First-principles data

Compound; Symmetry; Case; Functional; Computed lowest direct bandgap [eV]
Ca₂MoO₆Zn; I4/m, no. 87; -; HSE06@PBE; 4.205
germanium monosulfide; -; two-dimensional (2D) nanosheet, in-plane uniaxial ε = +2.4%, ⊥ shortest lattice translation, other dimensions kept constant; LDA; 1.537